DFT results

formula; space group; method; partial DOS of Hf 5d states at EF per eV and Hf atom; partial DOS of Zr 4d states at EF per eV and Zr atom; partial DOS of Rh 4d states at EF per eV and Rh atom
tetragonal ordered Hf0.8Zr0.2Rh; P4/mmm, No. 123; r2SCAN; 0.62; 1.35; 0.59